First-principles data

monoclinic HfO2 (P21/c), calcium–niobium complex (Ca(Hf)–Nb(Hf)), lowest formation energy configuration for each q
functional: r2SCAN
remark: the pair may not be bound; the supercell may bias an open shell's anisotropy; not checked against measurements
linear strain dependence of the formation energy under in-plane biaxial tension on (001), defect charge -3, Fermi level pinned at the valence band edge: -262 meV/%
first derivative of the defect formation energy with respect to tensile strain, [100] uniaxial stress, q = -3, Fermi level pinned at the top of the valence band: -188 meV/%